Computed values

When an isolated sheet of In₃GaSe₃S (in-plane strain: -1.2%, biaxial) is calculated with PBE (remark: doubtful), the IP is 5.9 eV.
When an isolated sheet of W₂Se₃S is calculated with r2SCAN (remark: doubtful), the IP is 5.3 eV.
When an isolated sheet of zirconium diselenide (uniaxial strain εyy = +1.5%, y in-plane and ⊥ shortest lattice vector) is calculated with r2SCAN, the IP is 5.9 eV.
When an isolated sheet of HfSeTe is calculated with HSE06, the IP is 4.8 eV.
We ran PBE+rVV10L on a sheet of GeSb2Se2Te2 (remark: doubtful) and found that its IP is 5.6 eV.
We ran PBEsol on an isolated sheet of germanium diselenide (lattice parameters set to GeS₂ values) and found that its IP is 4.2 eV.
When an isolated sheet of SnSSe is calculated with LDA, the IP is 6.4 eV.
We ran HSEsol on an isolated sheet of GeSb₂S₄ (remark: doubtful) and found that its IP is 5.3 eV.
We ran PBEsol on an isolated sheet of SnSb₂S₂Te₂ (in-plane strain: -1%, biaxial) (remark: doubtful) and found that its IP is 4.5 eV.
We ran LDA on an isolated sheet of SnCdO₂ (remark: doubtful) and found that its IP is 5.1 eV.
When an isolated sheet of MnCdCl₄ (lattice parameters set to MgCdCl₄ values) is calculated with PBE, the IP is 6.3 eV.
We ran rev-vdW-DF2 on a sheet of HfSnS4 and found that its IP is 6.8 eV.
When an isolated sheet of molybdenum diselenide is calculated with HSE06, the IP is 5.7 eV.
We ran PBE on an isolated sheet of BiSb₃Se₆ (remark: doubtful: the cells may differ in a second way, such as a distortion that only some of them made, so their differences needn't come from the stated change) and found that its IP is 5.2 eV.
We ran HSE06 on an isolated sheet of ScBCO (remark: doubtful) and found that its IP is 4.9 eV.
We ran PBEsol on an isolated sheet of GeSnO₂ and found that its IP is 5.0 eV.
We ran PBEsol on a sheet of In3GaS4 (remark: doubtful) and found that its IP is 6.4 eV.
We ran PBE on an isolated sheet of VCrCl₆ (εyy = +1%, other strain components zero, y in-plane and ⊥ shortest lattice vector) (remark: doubtful: a control may not isolate what it is meant to, or may not be quite as described) and found that its IP is 6.1 eV.
When a sheet of HgZnCl4 (+1.5% uniaxial strain in its plane, at right angles to a shortest lattice vector) is calculated with HSE06@PBE, the IP is 8.5 eV.
When a sheet of MgPbO2 is calculated with PBE0@PBE (remark: doubtful), the IP is 5.7 eV.
When an isolated sheet of SnGeSb₄Te₈ (uniaxial strain εyy = -1.6%, y in-plane and ⊥ shortest lattice vector) is calculated with PBE (remark: doubtful), the IP is 5.0 eV.
When an isolated sheet of zirconium molybdate (uniaxial strain εyy = +0.8%, y in-plane and ⊥ shortest lattice vector) is calculated with PBE+U, the IP is 8.8 eV.
We ran LAK on a sheet of WMoSe4 and found that its IP is 5.3 eV.
We ran HSE06 on an isolated sheet of InGaS₂ (remark: doubtful) and found that its IP is 7.1 eV.